Calculated properties

When AlZr (Cmcm, No. 63) (0.2 at.% Zr-rich) is calculated with PBEsol + dilute-defect thermodynamics (remark: the same calculation in r2SCAN missed its lab check on diffusion in compounds; a lower path may exist), the Q_eff for a-axis diffusion via divacancies at 300 °C, E_f + Em is 5.30 eV.

When CoSi (P2₁3, No. 198) (0.2 at.% Si-rich) is calculated with r²SCAN + dilute-defect thermodynamics (remark: this method missed its lab check on diffusion in compounds; a lower path may exist), the effective activation energy for divacancy-mediated diffusion at 300 °C (formation + migration) is 3.77 eV.

When Zr3Al (Pm-3m) (0.2 at.% excess Zr) is calculated with PBEsol + dilute-defect thermodynamics (remark: the same calculation in r2SCAN missed its lab check on diffusion in compounds; a lower path may exist), the effective activation energy for divacancy-mediated diffusion at 300 °C (formation + migration) is 5.52 eV.

When AlRu (Pm3̄m, No. 221) (0.2 at.% Al-rich) is calculated with RPBE + dilute-defect thermodynamics (remark: the same calculation in r2SCAN missed its lab check on diffusion in compounds; a lower path may exist; uses lower magnetic states in which it wasn't relaxed), the effective activation energy for divacancy-mediated diffusion at 300 °C (formation + migration) is 5.59 eV and the Q_eff (300 °C, Al interstitial, formation + migration) is 4.88 eV.

We ran RPBE + dilute-defect thermodynamics on AuAl2 (Fm-3m) (0.2 at.% excess Au) (remark: the same calculation in r2SCAN missed its lab check on diffusion in compounds; a lower path may exist) and found that its effective activation energy for divacancy-mediated diffusion at 300 °C (formation + migration) is 4.26 eV.

We ran RPBE + dilute-defect thermodynamics on Al2Ti (Cmmm) (0.2 at.% excess Ti, with the a axis shorter than b) (remark: the same calculation in r2SCAN missed its lab check on diffusion in compounds; a lower path may exist) and found that its Q_eff for a-axis diffusion via divacancies at 300 °C, E_f + Em is 4.45 eV and its effective activation energy for Ti interstitial-mediated diffusion along the a axis at 300 °C (formation + migration) is 4.31 eV.

When TiSi2 (Fddd) (0.2 at.% excess Si, with a the shortest axis and c the longest) is calculated with PBEsol + dilute-defect thermodynamics (remark: the same calculation in r2SCAN missed its lab check on diffusion in compounds; a lower path may exist), the Q_eff for a-axis diffusion via divacancies at 300 °C, E_f + Em is 5.25 eV.

We ran RPBE + dilute-defect thermodynamics on Al₃Zr (Pm3̄m, No. 221) (0.2 at.% Zr-rich) (remark: the same calculation in r2SCAN missed its lab check on diffusion in compounds; a lower path may exist) and found that its effective activation energy for divacancy-mediated diffusion at 300 °C (formation + migration) is 3.70 eV.